crystal  symmetry  case  functional  remark  result  lab value
NaKCsP  #164  -  DFT-r2SCAN  -  computed max. energy gap near E_F 0.755 eV; computed electronic gap between occupied and empty levels 0.755 eV  -
Ga7P3As4  #44  Sn_{Ga} center (site 4 of 7), 1 of 14 replaced  DFT-PBEsol  -  computed max. energy gap near E_F 0.595 eV; computed electronic gap between occupied and empty levels 0.000 eV  -
Hg2Cd3Se4Te  #1  -  DFT-HSE06  -  computed max. energy gap near E_F 0.548 eV; computed electronic gap between occupied and empty levels 0.548 eV  -
SrCu2B2O6  I4/mcm  Ag substituting for Cu, 1 in 8  DFT-r2SCAN  not the ground state  computed max. energy gap near E_F 1.155 eV; computed electronic gap between occupied and empty levels 1.020 eV  -
Zr6PS9Te2  -  sheet, far pair  DFT-HSE06  -  computed max. energy gap near E_F 1.415 eV; computed electronic gap between occupied and empty levels 1.415 eV  -
chalcopyrite AgGaS2  I-42d  I substituting for S, 1 in 16  DFT-PBEsol  -  computed max. energy gap near E_F 0.799 eV; computed electronic gap between occupied and empty levels 0.000 eV  undoped AgGaS2 (chalcopyrite, I-42d): band gap = 2.55 eV
Ba2GeAs2  #14  In_{Ge} center, 1 of 8 replaced  DFT-HSE06  doubtful  computed max. energy gap near E_F 0.432 eV  -
Cd4ZnSeTe4  Cm  -  GW (G₀W₀@r2SCAN)  -  computed max. energy gap near E_F 1.435 eV; computed electronic gap between occupied and empty levels 1.435 eV  -